Calculated properties

formula & case & method & theoretical lowest direct QP bandgap (G0W0, before subtracting the exciton binding energy) [eV] \\
\hline
wurtsalt N$_{2}$ZnZr & gap: G0W0 & G0W0 from r2SCAN & 3.84 \\